Simulation summary

compound; symmetry; case; functional; remark; result
CH2C(C)N(a) → CH2CC(a) + N(a) on the Al-terminated (110) face of Al3Ta; -; -; RPBE//rev-vdW-DF2; not checked against measurements; reaction energy (each species adsorbed separately) 0.45 eV
MgO (magnesium monoxide); -; Co on the Mg site (CoMg), charge +1, defect conc. 1E20 cm-3, w/o free-carrier scattering; PBEsol (partly with r2SCAN force constants) + T-matrix and Boltzmann transport; "the same calculation in r2SCAN missed its lab check on dopants that give free carriers; the defect's scattering is probably a little low"; lattice thermal conductivity at 300 K (with only the defect's force-constant change) 48.4 W/(m K)
β-Si3N4(0001) (6.0 NH2/nm², 6.0 NH/nm²); -; "C atom (in C2F3O2, which has no bond to the surface; bonded to 2 O and C) of reacted CF3COOH (split into C2F3O2 (with no bond to the surface) and H (on N)), adsorbed at an areal density of 0.67/nm²"; r2SCAN ΔSCF on r2SCAN+rVV10 geometries; "not checked against measurements; other products may be lower"; initial-state part of the C 1s shift (relative to C bonded to 2 O and C in gaseous CF3COOH) -2.54 eV
H-terminated Si(110) (one H per top-layer Si atom); -; reaction Si-H* + SiCl4 → Si-SiCl3* + HCl, surface cell area 1.25 nm², p = 10 Pa; transition-state theory on r2SCAN+rVV10; "this method missed its lab check on sticking probabilities; with estimated vibrations"; "log10 of the prefactor of the reaction from the adsorbed state in s⁻¹ (250 °C) 11.9; log10 of the rate constant of the reaction from the adsorbed state in s⁻¹ (250 °C) -14.9"
Nb; Im-3m; free-standing 0.65 nm diameter [100] nanowire, 6 atoms per repeat; PBEsol on rescaled r2SCAN geometries; "functionals differ widely on its moments; its moments gain little, and may vanish with more k-points"; density of states at the Fermi level 0.720 states/(eV atom)
(-111) face of bare monoclinic HfO2; -; ordered monolayer of the phosphonic acid C18H39O3P (R-PO(OH)2 → RPO3H* + H*, R = octadecyl, H* on a surface anion), grafting density 4.58 molecules/nm², 2 per simulation cell; BEEF-vdW on rev-vdW-DF2 geometries; "not checked against measurements; a proton has passed between the heads, so the equation gives their average form"; reaction energy per molecule (from the uncoated surface and the gas, negative if favourable) -2.86 eV
InGaZnO4 in a low-density amorphous state at 5.24 g/cm³; -; "Zn atom (bonded to 4 O; 2.38 Å from the defect) at an O vacancy holding two H (charge +2; as one H on metal and a hydroxyl; the missing O was bonded to 2 Ga and 1 Zn; nearest metals Ga at 1.8 Å, Zn at 2.0 Å, Ga at 2.7 Å, Zn at 3.1 Å and Zn at 3.6 Å)"; LAK on r2SCAN geometries; "such values missed their lab check; a learned potential made the glass"; quadrupole coupling C_Q of ⁶⁷Zn -29.7 MHz
LaCo2B2; I4/mmm, #139; r2SCAN-optimized geometry; r2SCAN+SOC; -; "product ρλ of resistivity and mean free path (constant mean free path, along a) 16.5 ×10⁻¹⁶ Ω m²; product ρλ of resistivity and mean free path (constant mean free path, along c) 12.3 ×10⁻¹⁶ Ω m²; product ρλ of resistivity and mean free path (constant mean free path, from the conductivity's mean over directions) 14.8 ×10⁻¹⁶ Ω m²"
gas-phase reaction Be(NEt2)2 → Be(NHEt)(NEt2) + C2H4; -; -; ωB97M-V//PBE0-D3(BJ); not checked against measurements; "activation enthalpy at 298 K (one step) 286.8 kJ/mol; Gibbs energy of activation at 298 K and 1 bar (one step) 286 kJ/mol; Gibbs energy of activation at 500 K and 1 bar (one step) 285 kJ/mol; Gibbs energy of activation at 700 K and 1 bar (one step) 285 kJ/mol"
surface reaction SiHCl* → SiH* + Cl* on the Si-terminated MnP-type RhSi(011) surface (axes b < a < c); -; -; harmonic transition-state theory on RPBE//rev-vdW-DF2; -; "log10 of the forward rate constant in s⁻¹ (200 °C) 9.2; log10 of the forward rate constant in s⁻¹ (300 °C) 9.8; log10 of the forward rate constant in s⁻¹ (400 °C) 10.2; log10 of the backward rate constant in s⁻¹ (300 °C, per site at unit coverages) 7.8"
GaN(0001) with three NH2 and one NH3 per four outermost Ga atoms, one on each; -; "surface N atom (bonded to 2 H and Ga; accepting 2 H bonds from N, donating 2 H bonds to N; level with the surface's top heavy atom; one of 9 alike)"; PBEsol ΔSCF on r2SCAN+rVV10 geometries; "its lab check passed, but had no case like this; the slab has an unscreened polarization field; the slab's own field lowers the top's lines by roughly 0.2 eV against the substrate's"; core-level N 1s binding-energy shift (relative to the substrate's own line) 0.76 eV
H-transfer step from adsorbed CH2CHCHCH to the Ru(0001) surface, CH2CHCHCH* → CHCHCHCH* + H*; -; -; harmonic transition-state theory on r2SCAN+rVV10//rev-vdW-DF2; the same calculation in rev-vdW-DF2 missed its lab check on barriers; "log10 of the forward rate constant in s⁻¹ (200 °C) 11.0; log10 of the forward rate constant in s⁻¹ (300 °C) 11.2; log10 of the forward rate constant in s⁻¹ (400 °C) 11.4; log10 of the backward rate constant in s⁻¹ (300 °C, per site at unit coverages) 5.7"
a rearranged form of fluorinated β-Ga2O3(010), with terminal F and bridging F, after replacing 4.4 O per nm² by 2 F each; -; 1.37 nm² cell; r2SCAN+rVV10; a rebuilt layer, which a real surface needn't reach; shift of the vacuum level from the unmodified surface (against the potential deep in the slab) 0.21 eV
amorphous In-Ga oxide (In:Ga = 1:1); -; Ga atom (bonded to 5 O at 1.81 to 2.11 Å), defect-free, quenched sample 4; r2SCAN with semicore states; "such values missed their lab check; a learned potential made the glass"; quadrupole coupling C_Q of ⁷¹Ga -19.9 MHz
extra Ir atom in FSG dielectric (SiOF) (7% F); -; charge state 0, averaged over cells; DD-PBE0 on r2SCAN geometries; "not checked against measurements; the glass is a bond-switching model"; barrier to migrate 10 Å from its lowest site 2.10 eV
gas-phase dissociative ionization e⁻ + ZrCl(OMe)3 → Zr(OMe)3⁺ + Cl + 2 e⁻; -; -; r2SCAN-D4//ωB97X-D3(BJ); not checked against measurements; thermochemical threshold energy at 0 K 11.03 eV
the aqueous cleavage of the B-N bond of B(OH)2-NHB(NH2)2 (a cluster model of boron nitride) by F⁻; -; 3 further explicit waters, etchant at 1 mol/L, associative path; LC-ωPBE-D3(BJ)/SMD//B3LYP-D4; "this method missed its lab check; the change with temperature is unreliable"; log10 of the Eyring rate per bond in s⁻¹ (80 °C, 1 mol/L of etchant) -1.0
Cl-covered Si(001)-2×1, strained by −3.0% in its plane; -; "reaction C (second layer) + Si (top layer) → C (top layer) + Si (second layer) (direct exchange between the top two layers; the two bonded atoms swap places directly, with no adatom or vacancy to help), 2.22 nm² cell"; transition-state theory on r2SCAN+rVV10; not checked against measurements; "log10 of the rate constant of crossing the barrier in s⁻¹ (400 °C) -14.1; log10 of the rate constant of crossing the barrier in s⁻¹ (600 °C) -7.7; log10 of the rate constant of crossing the barrier in s⁻¹ (800 °C) -3.7; log10 of the rate constant of crossing the barrier in s⁻¹ (1000 °C) -1.0"
zinc-blende Ge0.5Si0.5; -; Li on the Ge site (LiGe); r2SCAN with HSE06 band edges; "not converged with the cell's size; may be too deep; only probably shallow"; "transition level above valence band (0/-1) 0.11 eV; transition level below conduction band (0/-1) 0.98 eV"
wurtzite Ga0.75Sc0.25N with Gd on 8.33% of the cation sites; -; stress-free, one quasi-random Ga32Sc12Gd4N48 cell; HSE06; not checked against measurements; longitudinal sound speed along c at open circuit 6.77 km/s
bulk In2O3 crystal; Ia-3; etch reaction 1/2 In2O3(s) + 3 CH3SH(g) → In(SCH3)3(g) + 1.5 H2O(g); HSE06-D3(BJ)//r2SCAN+rVV10; only r2SCAN+rVV10 has a lab check's verdict; overall reaction energy per atom removed 0.48 eV
a-SiOC with 9% C and no H, with a single Ga interstitial; -; charge state +1, averaged over cells; r2SCAN+rVV10 on r2SCAN geometries; "not checked against measurements; the glass is a bond-switching model"; barrier to migrate 10 Å from its lowest site 0.49 eV
gas-phase EI fragmentation pathway HfCl2(NH2)2 + e⁻ → [HfCl2(NH2)]⁺ + NH2 + 2e⁻; -; -; CCSD(T)//ωB97X-D3(BJ); not checked against measurements; thermochemical threshold energy at 0 K 11.71 eV
bare AlN(10-10) surface; -; "surface Al atom (bonded to 3 N, and to Cl of the adsorbate; 0.1 Å above the adsorbate-free surface's top heavy atom) beside the adsorbed product of the step MoO2Cl2 → MoO2Cl* + Cl*, adsorbed at an areal density of 1.08/nm²"; r2SCAN ΔSCF on r2SCAN+rVV10 geometries; "its lab check passed, but had no case like this; its calibration, in a metal, may not carry over; the product may have lower forms"; core-level Al 2p3/2 binding energy (from the vacuum level of the adsorbate-free surface, calibrated to one measured line) 78.51 eV
gas-phase dissociation Mo(CO)4(NMe3)⁺ (rearranged) → Mo(CO)3(NMe3)⁺ + CO; -; -; ωB97M-V//ωB97X-D3(BJ); "not checked against measurements; far from the other functionals"; dissociation energy at 0 K 1.22 eV
the gas-phase reaction MoO2I2 + SiH4 → MoO2HI + SiH3I; -; -; transition-state theory on CCSD(T)//PBE0-D3(BJ); not checked against measurements; "log10 of the rate per molecule in s⁻¹ under 100 Pa of the co-reactant (200 °C) -9.7; log10 of the rate per molecule in s⁻¹ under 100 Pa of the co-reactant (300 °C) -7.5; log10 of the rate per molecule in s⁻¹ under 100 Pa of the co-reactant (400 °C) -5.9"
Ti(CH3CH(CH2)CH3)(N(CH3)2)2Cl adsorbed on Al-terminated γ-TiAl(110); -; -; RPBE//rev-vdW-DF2; the same calculation in rev-vdW-DF2 missed its lab check; formation energy (against Ti(s), CH4(g), NH3(g), HCl(g) and H2(g)) 5.80 eV
gas-phase electron-impact dissociative ionization SiH2ClI + e⁻ → I⁺ + SiH2Cl + 2e⁻; -; -; ωB97M-V//ωB97X-D3(BJ); not checked against measurements; thermochemical threshold energy at 0 K 13.46 eV
polar orthorhombic (Pca21) HfO2 with Mg on 3.12% of the cation sites and compensating vacancies on 1.56% of the O sites; -; clamped to the polar phase's (001) plane at +3% biaxial strain, in its own lowest orientation, one quasi-random Hf31MgO63 cell; r2SCAN+rVV10; -; "mean Bader charge of Mg 1.77 e; mean Bader charge of Hf 2.73 e; mean Bader charge of O -1.37 e"
fourth transition state in the aqueous cleavage of the Ge-O bond of GeF3-OSiH3 (a cluster model of SiGe's oxide) by H3PO4; -; "3 further explicit waters, etchant at 1 mol/L, associative path; at this point: H transfer"; ωB97M-V/SMD//B3LYP-D4; -; "Ge-O Wiberg bond order (bond to the leaving group) 0.40; intrinsic atomic orbital charge on the central Ge 1.83 e; intrinsic atomic orbital charge on the leaving O -0.81 e"
H-transfer step from adsorbed AlHCl to the Mo(110) surface, AlHCl* → AlCl* + H*; -; -; r2SCAN+rVV10//rev-vdW-DF2; the same calculation in rev-vdW-DF2 missed its lab check; activation barrier from the adsorbed reactant 0.22 eV
Si46N32C26H28 model of a-SiCN:H at 21 at% H; -; one Ar atom, most stable site in a single supercell, center 2.52 Å from the nearest unperturbed host atom, shortest guest–host distance d(Ar–H) = 2.58 Å; PBE0-D3(BJ) on r2SCAN+rVV10 geometries; "not checked against measurements; the glass is a bond-switching model"; solution energy (from the free gas, negative if bound) -0.16 eV